Simulation summary

1. single iron adatom at the B-type step edge, with its triangular microfacet, on hafnium (0001): transition-state theory on r²SCAN+rVV10 with PBEsol's prefactor (remark: this method missed its lab check on barriers; the adatom is metastable, as it's lower once it enters or rearranges the surface; functionals disagree on its spin; the slab's magnetism may be an artefact) rate per path of hopping along the step's foot (25 °C) 6.3e+08 s⁻¹, rate per path of hopping along the step's foot (100 °C) 3.5e+09 s⁻¹, rate per path of hopping along the step's foot (250 °C) 2.5e+10 s⁻¹, rate per path of hopping along the step's foot (400 °C) 7.4e+10 s⁻¹
2. single Cu adatom at a close-packed step of Ni(100): transition-state theory on r²SCAN+rVV10 with RPBE's prefactor (remark: this method missed its lab check on barriers) rate per path of hopping along the step's foot (25 °C) 550000 s⁻¹, rate per path of hopping along the step's foot (100 °C) 1.3e+07 s⁻¹, rate per path of hopping along the step's foot (250 °C) 4.7e+08 s⁻¹, rate per path of hopping along the step's foot (400 °C) 3.4e+09 s⁻¹
3. single Bi adatom at a close-packed step of W(110): transition-state theory on PBEsol with r²SCAN+rVV10's prefactor (remark: the same calculation in r2SCAN+rVV10 missed its lab check on barriers) rate per path of hopping along the step's foot (25 °C) 71000 s⁻¹, rate per path of hopping along the step's foot (100 °C) 2e+06 s⁻¹, rate per path of hopping along the step's foot (250 °C) 9.2e+07 s⁻¹, rate per path of hopping along the step's foot (400 °C) 7.7e+08 s⁻¹
4. single silver adatom at the B-type step edge, with its triangular microfacet, on gold (111): transition-state theory on r²SCAN+rVV10 (remark: this method missed its lab check on barriers) rate per path of hopping along the step's foot (25 °C) 3e+07 s⁻¹, rate per path of hopping along the step's foot (100 °C) 2.7e+08 s⁻¹, rate per path of hopping along the step's foot (250 °C) 3.2e+09 s⁻¹, rate per path of hopping along the step's foot (400 °C) 1.3e+10 s⁻¹
5. a single Co adatom at an A step (with a square microfacet) of Pd(111): transition-state theory on PBEsol (remark: the same calculation in r2SCAN+rVV10 missed its lab check on barriers; the adatom is metastable, as it's lower once it enters or rearranges the surface) rate per path of hopping along the step's foot (25 °C) 40 s⁻¹, rate per path of hopping along the step's foot (100 °C) 6900 s⁻¹, rate per path of hopping along the step's foot (250 °C) 2.4e+06 s⁻¹, rate per path of hopping along the step's foot (400 °C) 6.3e+07 s⁻¹
6. a single Al adatom at an A step (with a square microfacet) of Zr(0001): transition-state theory on r²SCAN+rVV10 with PBEsol's prefactor (remark: this method missed its lab check on barriers; the slab's magnetism may be an artefact) rate per path of hopping along the step's foot (25 °C) 45000 s⁻¹, rate per path of hopping along the step's foot (100 °C) 1.8e+06 s⁻¹, rate per path of hopping along the step's foot (250 °C) 1.3e+08 s⁻¹, rate per path of hopping along the step's foot (400 °C) 1.3e+09 s⁻¹
7. single bismuth adatom at the B-type step edge, with its triangular microfacet, on iridium (111): transition-state theory on r²SCAN+rVV10 (remark: this method missed its lab check on barriers) rate per path of hopping along the step's foot (25 °C) 33 s⁻¹, rate per path of hopping along the step's foot (100 °C) 4300 s⁻¹, rate per path of hopping along the step's foot (250 °C) 1.1e+06 s⁻¹, rate per path of hopping along the step's foot (400 °C) 2.4e+07 s⁻¹
8. single magnesium adatom at the B-type step edge, with its triangular microfacet, on aluminum (111): transition-state theory on PBEsol with r²SCAN+rVV10's prefactor (remark: the same calculation in r2SCAN+rVV10 missed its lab check on barriers) rate per path of hopping along the step's foot (25 °C) 1.7e+08 s⁻¹, rate per path of hopping along the step's foot (100 °C) 1.2e+09 s⁻¹, rate per path of hopping along the step's foot (250 °C) 1.2e+10 s⁻¹, rate per path of hopping along the step's foot (400 °C) 4.1e+10 s⁻¹